DFT results

Q: What does hybrid DFT (HSE06) give for tetragonal Ge2 Ni2 Sr1(101) surface (#139) (slab thickness = 15.3 Å)?
A: The density of states within about 0.2 eV of the Fermi energy is 0.381 states/eV per atom.

Task: estimate the HISS result for a (001) film of Ni4 Rh3 (approx. thickness: 12 Å, orientation: {100} (parent cubic basis), substitution: Co for outermost Rh).
Answer: density of states within about 0.2 eV of the Fermi energy 0.248 states/eV per atom, spin polarisation in the vicinity of the Fermi level -1.06 % and largest on-site spin moment 2.471 μ_B

Q: What does DFT (PBEsol) give for cubic Ba1 Mg3(110) surface (#225) (slab thickness = 22.0 Å)?
A: The density of states within about 0.2 eV of the Fermi energy is 0.744 states/eV per atom.

Q: What does hybrid DFT (HSE06) give for hexagonal Ag3 Mg3 Pd2 (#189)?
A: The density of states within about 0.2 eV of the Fermi energy is 0.296 states/eV per atom.

Q: What does mTASK give for the (100) surface of YPt2Cu2 (I4/mmm) (5.6 Å film) (remark: doubtful)?
A: The density of states within about 0.2 eV of the Fermi energy is 0.185 states/eV per atom.

Task: estimate the r2SCAN+SOC result for cubic Mg1 Pd1 Zn1 Zr1 (#216).
Answer: density of states within about 0.2 eV of the Fermi energy 0.479 states/eV per atom and mean magnitude of the group velocity on the Fermi surface 4.195 10⁵ m/s

Q: What does HSE12 give for hexagonal Au1 Mg3 Pd2 Sc3(10-10) surface (#189) (slab thickness = 18.7 Å)?
A: The density of states within about 0.2 eV of the Fermi energy is 0.572 states/eV per atom.

Q: What does rVV10 give for a sheet of InSb2Se (R3m) (2 layers)?
A: The density of states within about 0.2 eV of the Fermi energy is 0.399 states/eV per atom.